First-principles data

r2SCAN+rVV10 predicts that LaPb3(100)/SrZrN2(10-14) (remark: this method failed a lab check: work of separation) has a work of separation W_sep of 1.46 J m⁻². r2SCAN+rVV10 predicts that HoTl(111)/cubic TaN(100), coincidence cell 2 has a work of separation W_sep of 1.93 J m⁻², a shortest distance across the interface of 2.24 Å and a V_CPD of -0.210 eV. r2SCAN+rVV10 gives PdSi(101)/Lu2SiO5(20-1) (remark: this method failed a lab check: work of separation) a work of separation W_sep of 1.07 J m⁻². r2SCAN+rVV10 gives SrF2(111)/SrAl4O7(100) a work of separation W_sep of 0.795 J m⁻², a shortest distance across the interface of 1.80 Å and an interface dipole barrier of -0.140 eV. r2SCAN+rVV10 predicts that Li3NbO4(110)/InP(110) has a work of separation W_sep of 0.554 J m⁻², a shortest distance across the interface of 2.23 Å and an interface dipole barrier of -1.01 eV. r2SCAN+rVV10 predicts that LaCuOS(001)/Sb2S3(101), coincidence cell 2 has a work of separation W_sep of 0.746 J m⁻², a shortest distance across the interface of 2.18 Å and an interface dipole barrier of -0.0299 eV. r2SCAN+rVV10 predicts that Ca3SiO(110)/ZnO(0001)A has a work of separation W_sep of 2.24 J m⁻², a shortest distance across the interface of 2.22 Å and an interface dipole barrier of -0.983 eV. r2SCAN+rVV10 predicts that Mg(0001)/K2Te(110), coincidence cell 3 (remark: this method failed a lab check: work of separation) has a work of separation W_sep of 0.410 J m⁻². r2SCAN+rVV10 gives ZrTe2(0001)/CdAs2(100) (remark: this method failed a lab check: work of separation) a work of separation W_sep of 0.329 J m⁻². r2SCAN+rVV10 predicts that NdGa2(10-12)/RbCaF3(100) (remark: this method failed a lab check: work of separation) has a work of separation W_sep of 1.13 J m⁻². r2SCAN+rVV10 gives I-42d CuAlSe2(103) on P-3m1 SrMg2As2(10-11) a work of separation W_sep of 0.600 J m⁻², a shortest distance across the interface of 2.33 Å and an interface dipole barrier of 0.694 eV. r2SCAN+rVV10 gives P42/mnm IrO2(110) on Fm-3m HfN(100) a work of separation W_sep of 4.53 J m⁻², a shortest distance across the interface of 2.10 Å and a V_CPD of 3.90 eV. r2SCAN+rVV10 gives I4/mmm In(110) on I222 Ag2BaSnS4(001) (remark: this method failed a lab check: work of separation) a work of separation W_sep of 0.477 J m⁻². r2SCAN+rVV10 predicts that R-3m HgIn(11-20) on Pnnm PtGe2(101) has a work of separation W_sep of 1.49 J m⁻², a shortest distance across the interface of 2.68 Å and a V_CPD of -0.696 eV. r2SCAN+rVV10 predicts that P4/mmm FePd(001) on Pnma CaSnO3(100) (remark: this method failed a lab check: work of separation) has a work of separation W_sep of 2.66 J m⁻². r2SCAN+rVV10 predicts that KDyS2(10-14)/BaSnO3(110), coincidence cell 2 has a work of separation W_sep of 0.891 J m⁻², a shortest distance across the interface of 2.23 Å and an interface dipole barrier of 0.107 eV. r2SCAN+rVV10 predicts that Zn2SnO4(001) [spinel (100)]/BaH2(001) has a work of separation W_sep of 1.70 J m⁻², a shortest distance across the interface of 1.61 Å and an interface dipole barrier of 1.80 eV. r2SCAN+rVV10 predicts that Pbcn V2C(010) on P63/mmc AuSn(0001) has a work of separation W_sep of 2.69 J m⁻², a shortest distance across the interface of 2.17 Å and a V_CPD of -0.459 eV. r2SCAN+rVV10 gives Rb2PtCl6(100)/ScNbO4(010) a work of separation W_sep of 0.304 J m⁻², a shortest distance across the interface of 2.75 Å and an interface dipole barrier of -1.09 eV. r2SCAN+rVV10 gives NaMgAs(001)/ThOS(001) a work of separation W_sep of 0.379 J m⁻², a shortest distance across the interface of 2.92 Å and an interface dipole barrier of -1.70 eV. r2SCAN+rVV10 predicts that Fm-3m PrH2(110) on Fm-3m LaH2(110), fit 4 has a work of separation W_sep of 2.15 J m⁻², a shortest distance across the interface of 2.41 Å and a V_CPD of 0.187 eV. r2SCAN+rVV10 predicts that Na(110)/ZrTe(10-10) has a work of separation W_sep of 0.710 J m⁻², a shortest distance across the interface of 3.04 Å and a V_CPD of -1.64 eV. r2SCAN+rVV10 gives V8N(100)/CuSe2(101) a work of separation W_sep of 4.56 J m⁻², a shortest distance across the interface of 2.36 Å and a V_CPD of -0.403 eV. r2SCAN+rVV10 predicts that P3121 Se(10-10) on P42/mnm GeO2(100), fit 2 has a work of separation W_sep of 0.281 J m⁻², a shortest distance across the interface of 2.99 Å and an interface dipole barrier of -0.545 eV.